| crystal | space group | system | functional | electron affinity χ [eV] |
|---|---|---|---|---|
| (pentafluorophenyl)silver(I) | Cmcm | (110) facet, F termination above F, C, CF and C, from the bulk band edges | r²SCAN+rVV10 | 3.43 |